Computed values

Ba4Bi3O12Sb [C2/m]; r²SCAN; mean Ba Bader volume: 23.6 Å^3; mean Bi Bader volume: 15.1 Å^3; mean Sb Bader volume: 9.1 Å^3; mean O Bader volume: 14.5 Å^3
FeMg3Mo4O24Sr8 [C2/m]; r2SCAN+U; mean Sr Bader volume: 15.8 Å^3; mean Mg Bader volume: 4.5 Å^3; mean Fe Bader volume: 8.5 Å^3; mean Mo Bader volume: 8.2 Å^3; mean O Bader volume: 13.1 Å^3
CrO8P2SrZn [P-1]; r2SCAN+U; mean Sr Bader volume: 17.1 Å^3; mean Zn Bader volume: 9.8 Å^3; mean Cr Bader volume: 10.2 Å^3; mean P Bader volume: 2.8 Å^3; mean O Bader volume: 14.1 Å^3
IrRbTe2 [R-3m]; r2SCAN+rVV10; mean Rb Bader volume: 28.6 Å^3; mean Ir Bader volume: 21.3 Å^3; mean Te Bader volume: 32.9 Å^3
C22H15ClN2 [P-1]; r2SCAN+rVV10; mean C Bader volume: 10.5 Å^3; mean H Bader volume: 6.4 Å^3; mean N Bader volume: 16.6 Å^3; mean Cl Bader volume: 30.0 Å^3
AuIr2Si4 [R-3m]; r²SCAN; mean Ir Bader volume: 22.5 Å^3; mean Au Bader volume: 21.9 Å^3; mean Si Bader volume: 11.4 Å^3
NiSi [C2/m]; r²SCAN; mean Ni Bader volume: 12.2 Å^3; mean Si Bader volume: 11.8 Å^3
CoCu2Se4 [C2/m]; r²SCAN; mean Cu Bader volume: 11.7 Å^3; mean Co Bader volume: 10.4 Å^3; mean Se Bader volume: 21.3 Å^3
Cl6Cu2NiRb2 [P-1]; r2SCAN+U+rVV10; mean Rb Bader volume: 27.4 Å^3; mean Cu Bader volume: 15.3 Å^3; mean Ni Bader volume: 10.2 Å^3; mean Cl Bader volume: 28.2 Å^3
GePtSr [I41md]; r²SCAN; mean Sr Bader volume: 18.7 Å^3; mean Pt Bader volume: 29.9 Å^3; mean Ge Bader volume: 22.7 Å^3
AlCsF6Hg [Imma]; r²SCAN; mean Cs Bader volume: 35.7 Å^3; mean Hg Bader volume: 18.1 Å^3; mean Al Bader volume: 3.0 Å^3; mean F Bader volume: 14.5 Å^3
Mo4V8W [Cm]; r²SCAN; mean V Bader volume: 12.1 Å^3; mean W Bader volume: 18.4 Å^3; mean Mo Bader volume: 17.5 Å^3
Ba3Bi6GeSe13 [P21/m]; r2SCAN+rVV10; mean Ba Bader volume: 26.9 Å^3; mean Bi Bader volume: 24.4 Å^3; mean Ge Bader volume: 19.1 Å^3; mean Se Bader volume: 33.0 Å^3
BaBi3Ga [Pmn21]; r2SCAN+rVV10; mean Ba Bader volume: 29.6 Å^3; mean Ga Bader volume: 22.8 Å^3; mean Bi Bader volume: 38.2 Å^3
K2LiCrSe4 [Fddd]; r2SCAN+rVV10; mean K Bader volume: 21.9 Å^3; mean Li Bader volume: 3.6 Å^3; mean Cr Bader volume: 11.3 Å^3; mean Se Bader volume: 39.7 Å^3
Sr3Sn2As4 [C2/c]; r2SCAN+rVV10; mean Sr Bader volume: 20.8 Å^3; mean Sn Bader volume: 24.8 Å^3; mean As Bader volume: 39.3 Å^3